reaction Mo(N(CH3)2)3* → Mo(N(CH3)2)2* + N(CH3)2* on Mo(321) by harmonic transition-state theory on RPBE//rev-vdW-DF2 -> base-10 logarithm of the forward reaction rate constant in s⁻¹ at 200 °C 13.0, base-10 logarithm of the forward reaction rate constant in s⁻¹ at 300 °C 13.1, base-10 logarithm of the forward reaction rate constant in s⁻¹ at 400 °C 13.1, log10(k$_{rev}$/s⁻¹) at 300 °C, per site at unit coverages -2.7
the reaction CCHC(O)CHCCHC* → CCHCCHCO* + CHC* on Ru(0001) by harmonic transition-state theory on RPBE//rev-vdW-DF2 -> base-10 logarithm of the forward reaction rate constant in s⁻¹ at 200 °C 1.6, base-10 logarithm of the forward reaction rate constant in s⁻¹ at 300 °C 3.7, base-10 logarithm of the forward reaction rate constant in s⁻¹ at 400 °C 5.2, log10(k$_{rev}$/s⁻¹) at 300 °C, per site at unit coverages 3.1
I elimination from adsorbed cyclo[CH(SiI)CHCHCHCH] to adsorbed cyclo[CH(Si)CHCHCHCH] plus adsorbed I on the Si-terminated TaSi$_2$(10$\bar{1}$2) surface by harmonic transition-state theory on RPBE//rev-vdW-DF2 (remark: the barrier may be too low, as DFT didn't follow the whole path) -> base-10 logarithm of the forward reaction rate constant in s⁻¹ at 200 °C 9.3, base-10 logarithm of the forward reaction rate constant in s⁻¹ at 300 °C 9.8, base-10 logarithm of the forward reaction rate constant in s⁻¹ at 400 °C 10.2
the reaction Ir(Cp)* → Ir(cyclo[CCHCHCHCH])* + H* on Ir(211) by harmonic transition-state theory on RPBE//rev-vdW-DF2 -> base-10 logarithm of the forward reaction rate constant in s⁻¹ at 200 °C 6.1, base-10 logarithm of the forward reaction rate constant in s⁻¹ at 300 °C 7.3, base-10 logarithm of the forward reaction rate constant in s⁻¹ at 400 °C 8.2, log10(k$_{rev}$/s⁻¹) at 300 °C, per site at unit coverages 6.7